First-principles data

We ran PET-OMAD-S (machine-learned potential) on the (1 0 1) surface of rutile WO₂ (4.7 Å film) and found that its E_surf is 1.36 J m-2.

When the (112̄0) surface of Cs₃Cl₂Br [P3̄m1, no. 164] (9.9 Å film) is calculated with LAK, the calculated minimum vertical band gap is 4.428 eV.

We ran r²SCAN on Ag₃AuIn₄O₈ (silver gold indium oxide) [R3̄m, no. 166] and found that its mixing energy relative to AgInO₂ and AuInO₂ in the R3̄m structure is -10.94 meV per atom.

We ran r²SCAN-L on Cl substituting for Cu in LaCuO3 [R-3c] (1 in 8) and found that its electronic density of states near the Fermi level (within about 0.4 eV) is 0.182 states/eV per atom.

We ran PBEsol on Ru₂Ir₃Zn intermetallic [P4/mmm, no. 123] (remark: without LO-TO splitting) and found that its highest Γ-point phonon frequency is 258 1/cm.

We ran BLYP on Fe₅Al₄Si (iron aluminum silicide) [P4/mmm, no. 123] and found that its electronic density of states near the Fermi level (within about 0.2 eV) is 1.018 states/eV per atom, its electron spin polarization in an energy window around EF is -49.00 % and its largest on-site spin moment is 0.711 Bohr magnetons.

When CeRh2B2C [I4/mmm] is calculated with r²SCAN (remark: doubtful: the average over energy may be far from the value at the Fermi level itself, and can even change the other way), the electronic density of states near the Fermi level (within about 0.2 eV) is 0.752 states/eV per atom.

When AlTe (aluminum telluride) [C2/m, no. 12] is calculated with PET-OMat-S+D3(BJ) (machine-learned potential), the V/N is 30.3 Å^3/atom.

When a substitutional Ti impurity at the Ta site in Li₂TaBiO₆ (lithium tantalum bismuth oxide) [R3, no. 146] (1 in 4) is calculated with TASK, the total spin magnetic moment of the cell is 1 Bohr magnetons and the largest on-site spin moment is 0.225 Bohr magnetons.

When a neutral Cd interstitial in Cd4Hg3Te7 [Imm2] (28-atom cell, from the pure elements) is calculated with r²SCAN (remark: doubtful: it includes the strain energy of another functional's geometry), the ΔEf is 0.90 eV.

We ran PBEsol on a neutral Zr vacancy (next to 2 In and 10 Zr) in Zr₇In intermetallic [Fm3̄m, no. 225] (32-atom cell, In-rich) and found that its ΔEf is 2.11 eV.

When a neutral N interstitial in Hf3Rh2NiGa2Al [Cm] (27-atom cell) is calculated with r²SCAN+SOC, the electronic density of states near the Fermi level (within about 0.4 eV) is 0.447 states/eV per atom.

We ran r²SCAN on Al₂K₂SeS₃ [P1, no. 1] and found that its electron band mass is 0.33 m0.

We ran HSE06 on the (0 0 1) surface of MnAlSi (manganese aluminum silicide) [P4/nmm, no. 129] (5.7 Å film) and found that its calculated band-gap energy is 0.00 eV.

When the (112̄0) surface of Ti₂InN (titanium indium nitride) [R3m, no. 160] (4.6 Å film) is calculated with LDA (remark: doubtful: it includes the strain energy of another functional's geometry), the E_surf is 2.11 J m-2.

We ran HSE06 on a neutral Nb-on-vanadium antisite defect (next to 3 C and 3 N) in V₂Nb₃CN₄ [P3m1, no. 156] (40-atom cell) and found that its electronic density of states near the Fermi level (within about 0.4 eV) is 0.280 states/eV per atom.

When Ti₂Se₅S [Pm, no. 6] is calculated with rev-vdW-DF2, the V/N is 20.7 Å^3/atom.

When Co substituting for Al (next to 6 Al and 8 Ru) in Ru2Al3 [I4/mmm] (1 in 15) is calculated with PBEsol+DMFT, the maximum dynamically screened moment of a d shell in the paramagnetic state is 1.514 Bohr magnetons and the instantaneous d-shell moment (maximum over sites) is 1.870 Bohr magnetons.

We ran PBEsol on Zr6CuBi2 [P31m] and found that its electronic density of states near the Fermi level (within about 0.4 eV) is 0.841 states/eV per atom.

When a substitutional Sn impurity at the Al site in Zr₅AlPb₂ intermetallic [C2/c, no. 15] (1 in 4) is calculated with v2-sregTM, the electronic density of states near the Fermi level (within about 0.4 eV) is 0.924 states/eV per atom.

When SnGe₅ (tin germanide) [P2₁/m, no. 11] is calculated with vdW-DF2, the electronic density of states near the Fermi level (within about 0.4 eV) is 0.071 states/eV per atom.

We ran r²SCAN on the (1 0 1) surface of CaBaAsF [P4/nmm, no. 129] (8.4 Å film) (remark: doubtful: the cells may differ in a second way, such as a distortion that only some of them made, so their differences needn't come from the stated change) and found that its ionization potential (IP) is 3.47 eV.

When a substitutional Mg impurity at the In site in LaCuIn intermetallic [P31m, no. 157] (1 in 9) is calculated with r²SCAN+SOC (remark: doubtful: it includes the strain energy of another functional's geometry), the substitutional energy is 0.79 eV.

When neutral interstitial Pt in SnPt₄Se₁₀ (tin platinum selenide) [P3̄m1, no. 164] (45-atom cell) is calculated with r²SCAN+rVV10 (remark: doubtful: the cells may differ in a second way, such as a distortion that only some of them made, so their differences needn't come from the stated change), the electronic density of states near the Fermi level (within about 0.4 eV) is 0.224 states/eV per atom.